Simulation summary

[DFT-r2SCAN] tetragonal BaCa4S5(112) [I4/mmm]: surface energy = 0.44 J m⁻²
[r2SCAN+rVV10] orthorhombic La2Rh4Pb3(111) [Cmce]: surface energy = 1.13 J m⁻²
[DFT-r2SCAN] hexagonal Zr4W3Mo3Re2(11-22) [P-6m2]: surface energy = 2.95 J m⁻²
[DFT-r2SCAN] monoclinic Ca4Cd3ZnHf8O24(102) [Pm]: surface energy = 1.39 J m⁻²
[DFT-r2SCAN] monoclinic LiPbB5O10(100) [P21/c]: surface energy = 0.80 J m⁻²
[r2SCAN+rVV10] Na2HfO3 [C2/m], (021) surface: surface energy = 1.19 J m⁻²
[DFT-r2SCAN] orthorhombic Fe2Ga5N7(010) [Imm2] (remark: may be polar): surface energy = 1.82 J m⁻²
[DFT-r2SCAN] rhombohedral zinc silicate(21-31) [R-3]: surface energy = 1.08 J m⁻²
[DFT-r2SCAN] Cd31Be7Ga2S40 [P1], (011) surface: surface energy = 0.58 J m⁻²
[DFT-r2SCAN] trigonal Li7O3F(0001) [P-3m1]: surface energy = 0.28 J m⁻²
[DFT-r2SCAN] La4Pt6O19 [I23], (100) surface: surface energy = 1.58 J m⁻²
[DFT-r2SCAN] orthorhombic ZrSn2(101) [Fddd]: surface energy = 1.16 J m⁻²
[r2SCAN+rVV10] monoclinic InAl2Sb3(010) [Cc]: surface energy = 0.66 J m⁻²
[r2SCAN+rVV10] trigonal Ca3Sn2GeTe6(01-13) [P-3m1]: surface energy = 0.41 J m⁻²
[DFT-r2SCAN] cubic Ag3Ta4O12(211) [Im-3]: surface energy = 1.16 J m⁻²
[r2SCAN+U] Mn2GeO4 [Imma], (130) surface (remark: may be polar): surface energy = 1.14 J m⁻²
[DFT-r2SCAN] trigonal ScMg2Rh3(0001) [P-3m1]: surface energy = 2.01 J m⁻²
[DFT-r2SCAN] monoclinic Na2BeSiSe4(100) [C2]: surface energy = 0.33 J m⁻²
[DFT-r2SCAN] orthorhombic Y6Mg5Si4(110) [Immm]: surface energy = 0.90 J m⁻²
[r2SCAN+rVV10] rhombohedral indium monotelluride(11-20) [R3m]: surface energy = 0.62 J m⁻²
[r2SCAN+rVV10] orthorhombic In4AsP3(230) [Pmn21]: surface energy = 0.73 J m⁻²
[DFT-r2SCAN] Ni2AlSi [P63/mmc], (10-12) surface, no spin: surface energy = 2.03 J m⁻²
[DFT-r2SCAN] Sr4Cu2ScInO6Se2 [P21/m], (111) surface: surface energy = 0.82 J m⁻²
[r2SCAN+rVV10] monoclinic Cu2Hg2CdBe3Al2Te10(130) [C2]: surface energy = 0.52 J m⁻²
[DFT-r2SCAN] rhombohedral CuBe3AlO5(11-20) [R-3m]: surface energy = 1.51 J m⁻²
[DFT-r2SCAN] Li10BaLa4Al4SiO20 [Cm], (20-1) surface (remark: may be polar): surface energy = 1.38 J m⁻²
[DFT-r2SCAN] hexagonal WRh3(10-10) [P63/mmc]: surface energy = 2.60 J m⁻²
[DFT-r2SCAN] rhombohedral La2NiGeO6(10-14) [R-3]: surface energy = 1.19 J m⁻²
[DFT-r2SCAN] triclinic Tl2Mg12Zn12Te13Se13(1-10) [P1] (remark: may be polar): surface energy = 0.48 J m⁻²
[r2SCAN+rVV10] orthorhombic BeGa2Se4(010) [Pmn21]: surface energy = 0.34 J m⁻²
[r2SCAN+rVV10] cubic lithium hexafluorogallate(111) [Ia-3]: surface energy = 0.64 J m⁻²
[DFT-r2SCAN] CuBe2 [Fd-3m], (211) surface: surface energy = 2.51 J m⁻²